Simulation summary

| Compound | System | Theory | r_min(Rh–C), leaving ligand, reactant [Å] | Maximum Rh-C distance to the leaving ligand in the reactant [Å] | Total Wiberg-Mayer bond order to the dissociating ligand | Atoms-in-molecules (AIM) charge on the leaving ligand in the reactant [e] | Electronic dissociation energy to frozen fragments [kJ mol⁻¹] |
|---|---|---|---|---|---|---|---|
| gas-phase reaction Rh(allyl)(CO)2 → Rh(CO)2 + allyl | - | PBE0-D3(BJ) | 2.173 | 2.178 | 1.00 | -0.15 | 370 |
| gas-phase reaction Rh(thd)(cod) → Rh(thd) + cod | cod: 1,5-cyclooctadiene, thd: 2,2,6,6-tetramethyl-3,5-heptanedionato | PBE0-D3(BJ) | 2.087 | 2.103 | 2.06 | -0.07 | 486 |